[r²SCAN] zinc-blende SiGe, B incorporated on the Ge sublattice paired with the Si vacancy, an ordered alloy, net spin 0 μB at charge +1 and 1 μB at charge 0 (remark: the carrier changes its orbital on the way; one charge would lose its carrier to a band; such barriers missed their lab check, and real ones can be far lower): nonradiative electron capture barrier in the Marcus approximation, charge state +1 before capture = 1.96 eV, classical hole capture barrier at charge 0 from the configuration coordinate diagram = 0.03 eV, non-radiative hole-capture barrier by Marcus theory, starting from charge state 0 = 0.03 eV
[HISS] wurtzite gallium nitride, Ir at an interstitial site, net spin 0 μB at charge +3 and 1 μB at charge +2, in a metastable form at charge +2 (remark: one charge is never the lowest (negative U); the carrier changes its orbital on the way; such barriers missed their lab check, and real ones can be far lower): nonradiative electron capture barrier in the Marcus approximation, charge state +3 before capture = 0.17 eV, classical hole capture barrier at charge +2 from the configuration coordinate diagram = 0.16 eV, non-radiative hole-capture barrier by Marcus theory, starting from charge state +2 = 0.16 eV